Randomly placed Ir atoms on Ni sites in NiSi [Pnma] (3.1 per 100 lattice sites, or 6% of the Ni sites) was studied in DFT-PBEsol, where its electronic density of states at the Fermi energy, N(EF) equals 0.27 states/(eV atom).

Ru(CO)4 on H-precovered Ru(0001) (9.8 H/nm²) (surface cell area 1.02 nm²) was studied in RPBE//rev-vdW-DF2 (remark: the same calculation in rev-vdW-DF2 missed its lab check on clean surfaces; a ligand is bound by another atom than usual; it may split as it lands; an adsorbed state may be short-lived), where its E_ads − E_ads(clean surface), positive if weaker equals 0.36 eV.

Decohesion between adjacent (11-20) planes in hexagonal IrAl3 [#194] (Na3As-type crystal, split between atomic layers separated by 2.13 Å, exposing iridium and aluminum on each side) was studied in DFT-r2SCAN, where its cleavage stress σ at an opening of 1.05 Å (unrelaxed) equals 16.8 GPa, its cleavage stress σ at an opening of 1.4 Å (unrelaxed) equals 8.98 GPa, its cleavage stress σ at an opening of 1.9 Å (unrelaxed) equals 3.94 GPa, its cleavage stress σ at an opening of 2.6 Å (unrelaxed) equals 1.52 GPa and its cleavage stress σ at an opening of 3.6 Å (unrelaxed) equals 0.45 GPa.

Sr on Hf's site next to interstitial Li in monoclinic HfO2 [P21/c] (charge 0, spin 1/2, about C1 symmetry, nucleus: O with 1 Li at 2.01 Å, 2 Hf at 2.02 to 2.10 Å, 1 O at 2.11 Å and 1 Sr at 2.46 Å, 2.11 Å from the atom with the most spin) was studied in DD-PBE0 on HSE06 geometries (remark: this charge is never the stable one), where its a_iso(¹⁷O) equals -55.7 MHz, its anisotropic ¹⁷O hyperfine coupling constant b (A∥ = a + 2b) equals -71.2 MHz, its nuclear quadrupole coupling constant of ¹⁷O equals -6.43 MHz and its atomic spin population (Voronoi partitioning) equals 0.429 electrons.

Within B3LYP-D4/C-PCM, the intermediate in the aqueous oxidation of the Si-Si bond of SiH(OH)2-SiH3 (a cluster model of silicon) by H2O2 with NH3 (3 further explicit waters, etchant at 1 mol/L, its parts already together, multistep oxidation; at this point: adduct) is found to have a Si(central)–Si(leaving) bond length of 2.381 Å.

An O atom (neighbours In at 2.05 Å (which has 4 O), In at 2.06 Å (5 O), In at 2.15 Å (6 O); 3.3 Å from the defect) at an O vacancy (charge +2; the missing O was bonded to 4 In; nearest metals In at 2.3 Å, In at 2.5 Å, In at 2.7 Å, In at 2.8 Å and Zn at 3.1 Å) in amorphous indium zinc oxide with an atomic In:Zn ratio of 1:1 was studied in LAK with a full core hole on r2SCAN geometries (remark: such values missed their lab check; a learned potential made the glass; includes a lasting rearrangement of the glass), where its chemical shift of the O K absorption edge onset vs. the same atom with the defect absent equals -0.32 eV and its shift in the center of gravity of the O K-edge absorption relative to the same atom without the defect equals 0.27 eV.

Within r2SCAN on r2SCAN+rVV10 geometries, a W atom (in Cl3OW; bonded to O and 3 Cl, and to O and Ir of the surface) of reacted WOCl4 (split into Cl3OW (on Ir and O) and Cl (on Ir)) on Ir(111)-(2×2) with 0.25 ML of O in fcc sites (surface coverage 0.98 nm⁻²) (remark: other products may be lower) is found to have a W Bader charge (ground state) of 2.55 e, a Bader atomic charge q(W) in the core-hole final state, hole charge counted of 2.17 e and an adsorbate's uptake of Bader electrons in response to core ionisation (overstates the charge transfer) of 1.12.

The recoil ejection of F from the surface of initially clean Al(110) with 26.7 F atoms added per nm² (0.90 nm² slab at 0 K, outermost F with 2 bonds to substrate Al, launched at 9.202 eV along the outward normal, single run) was studied in r2SCAN molecular dynamics, where its magnetisation integrated within the F's atomic spheres at t = 5.72 fs equals 0.00 μ_B, its magnetisation integrated within the F's atomic spheres at t = 12.21 fs equals 0.00 μ_B, its magnetisation integrated within the F's atomic spheres at t = 18.61 fs equals 0.00 μ_B, its magnetisation integrated within the F's atomic spheres at t = 27.78 fs equals 0.20 μ_B, its magnetisation integrated within the F's atomic spheres at t = 38.74 fs equals 0.34 μ_B and its magnetisation integrated within the F's atomic spheres at t = 49.13 fs equals 0.41 μ_B.

Within DFT-r2SCAN, a Zn atom (bonded to 4 O; 3.82 Å from the defect) at an O vacancy holding one H (charge -1; as H on metal; the missing O was bonded to 2 In, 1 Ga and 1 Zn; nearest metals Zn at 1.9 Å, In at 2.3 Å, In at 2.3 Å, Ga at 2.5 Å and In at 3.4 Å) in amorphous mixed oxide of indium, gallium and zinc in the atomic proportions 1:2:1 (remark: such values missed their lab check; a learned potential made the glass; it may ionize in a larger cell; metals trap two of the electrons, and in HSE06 such forms are almost never as stable as charge +1) is found to have a C_Q(⁶⁷Zn) of 16.2 MHz and an electric field gradient asymmetry parameter of 0.67.

Within r2SCAN+rVV10, the etch step (*NH)SiF2(CH3) + HF(g) + NH3(g) → *NH2 + NH3(g) + SiF3(CH3)(g) (HF breaking the last Si-N back bond, with NH3 as the proton's relay) on OH-terminated SiO2(101) (α-cristobalite, single silanols, 4.9 OH nm⁻²) (1.63 nm² surface cell) is found to have a Δμ⊥ per cell (outward positive, post-step minus pre-step surface, any gas product gone) of -0.04 e Å.

Within B3LYP-D4/C-PCM, the first transition state in SiCN etching by aqueous HF with H3O⁺, modeled as Si-N bond breaking in the SiF3-N(CH3)SiH3 cluster (3 further explicit waters, etchant at 1 mol/L, its parts already together, associative path; at this point: Si-F forms and H transfer) is found to have a Si–N distance to the leaving group of 1.685 Å, a magnitude of the unstable-mode frequency of 140 1/cm, an incipient Si–F bond length of 2.306 Å and a bond angle between the attacking and departing groups of 82 deg.

solid Dy(thd)3(bipy) (molecular crystal, space group P-1, 2 formula units per primitive cell) was studied in PBE0-D4//rev-vdW-DF2 (remark: the same calculation in rev-vdW-DF2 missed its lab check on differences between like compounds), where its static-lattice sublimation energy equals 174.6 kJ mol⁻¹, its ΔH_sub(298 K) equals 170.3 kJ mol⁻¹ and its D4 dispersion contribution to the static sublimation energy equals 220.1 kJ mol⁻¹.

Within DFT-HSE06, an O vacancy with 2 N in place of 2 O beside it near the interface of monoclinic HfO2(001) on amorphous SiO2 (d = 0.7 Å from interface 1 into m-HfO2) (remark: one site in one model; this method missed its lab check) is found to have an isotropic HFCC (14N) of the atom with the largest spin population, charge state +1 of 30.6 MHz.

ZnTe (space group F-43m) doped with 2.8×10²⁰ cm⁻³ N occupying 1.56% of the Te sublattice (non-SOC calculation, ordered array of charge-neutral dopants, undoped r2SCAN+rVV10 cell parameters) was studied in LAK on r2SCAN geometries (remark: not checked against measurements), where its number of valence-band holes per acceptor equals 1.

The reaction P-O + HBr → P-Br + H-O of one molecule with one P-O bond in glassy phosphosilicate network of composition Si32P4O74 with 0.125 P atoms per Si (at a representative 1.54 Å P–O bond, attacked P coordinated by 4 O, leaving O by 1 P and 1 Si, P–O–Si angle 157°) was studied in rev-vdW-DF2 on r2SCAN+rVV10 geometries (remark: not checked against measurements; the glass is a bond-switching model), where its energy of the pre-reaction complex relative to the gas-phase molecule and the bare glass equals -0.40 eV.

nitrogen in-diffusion at the Si/Ti-terminated C54-TiSi2(131) surface (axes a < b < c, the most weakly bound atom of an adsorbed layer of 5.4 N atoms/nm² (4 per cell), with the others left on the surface, from its most stable site up to 2.15 Å deep to that 2.15 to 4.3 Å deep) was studied in rev-vdW-DF2 (remark: not checked against measurements; metastable, as a structure with a displaced host atom lies lower), where its Ea (overall, without ZPE) equals 2.03 eV, its ZPE correction to Ea equals -0.02 eV and its attempt frequency at 300 °C equals 7.7e+12 s⁻¹.

AlH(N(CH3)2)2 adsorbed on the Al-terminated (10-11) facet of Ni2Al3 was studied in RPBE//rev-vdW-DF2 (remark: the same calculation in rev-vdW-DF2 missed its lab check on binding energies), where its ΔG_ads (harmonic approximation, 200 °C, 10 Pa) equals -0.26 eV, its ΔG_ads (harmonic approximation, 300 °C, 10 Pa) equals 0.06 eV and its ΔG_ads (harmonic approximation, 400 °C, 10 Pa) equals 0.38 eV.

Within ωB97X-D3(BJ), the transition state of the gas-phase oxidative addition RhCl(CO) + H2S → RhH(SH)Cl(CO) (singlet path) is found to have an abs(ν_imag) of 516 1/cm and a sum of Hirshfeld charges on the atoms of the first reactant of 0.04 e.

Within ωB97M-V//ωB97X-D3(BJ), gaseous Si(OMe)2(Me-amd) (name: (N,N'-dimethylacetamidinato)dimethoxosilicon) (remark: not checked against measurements) is found to have an AEA (anion rearranges) of 0.90 eV.

Within DFT-r2SCAN, a pair of substitutional manganese atoms on the Cu sublattice of tetragonal copper dialuminide [#140] (modelled in a 96-site supercell of the θ phase) is found to have a Mn–Mn interatomic distance (most energetically favourable geometry identified) of 2.33 Å.

Within HSE06 on r2SCAN geometries, amorphous Ga2O3 with one added Ni atom (midgap Fermi level) (remark: not checked against measurements; a learned potential made the glass) is found to have a minimum-energy charge state q of 2 e.

polar Pca2₁ ZrO2 with cation-site fractions of 3.12% Ge and 3.12% Ce (unstressed, one Zr30GeCeO64 SQS, +P to −P along the lowest unconstrained path located, 32 f.u. switched) was studied in DFT-r2SCAN (remark: not checked against measurements), where its polarization switching barrier equals 11.8 meV per formula unit.

The Sr_Hf–V_O pair in hafnium zirconate [#7] (atomically ordered alloy, global-minimum geometry for each charge state q) was studied in DFT-HSE06 (remark: not checked against measurements), where its ΔE^f (q = 0, hydrostatic, ΔV/V0 = -1.5%) equals 185 meV, its ΔE^f (q = 0, hydrostatic, ΔV/V0 = +1.5%) equals -189 meV, its formation energy at -2% (001) biaxial strain relative to the unstrained crystal, q = 0 equals 181 meV, its formation energy at +2% (001) biaxial strain relative to the unstrained crystal, q = 0 equals -249 meV, its ΔE^f (q = 0, σ ∥ [100], ε = -1%) equals 53 meV and its ΔE^f (q = 0, σ ∥ [100], ε = +1%) equals -59 meV.

Within DFT-PBEsol, the band of the symmetric Si-H stretch of SiH3 bonded to Si (one mode per cell) at the reacting site after the step Si2H6(g) → SiH3* + SiH3* (at two bonded surface atoms (bare Si and bare Ge)) on Si(110) surface with all other sites capped by H (cell area 1.3 nm²) (remark: not checked against measurements; the product may have lower forms; rough, from few k-points) is found to have a per-cell infrared absorption intensity summed over x and y in the surface plane of 30 km/mol.